Calculated properties

iron thallium sulfide Fe2TlS2 in I4/mmm, neutral antisite sulfur on the thallium sublattice, 25-site supercell, all Δμ = 0 relative to the elemental phases by BLYP (remark: doubtful: it includes the strain energy of another functional's geometry) → ΔE_f 0.57 eV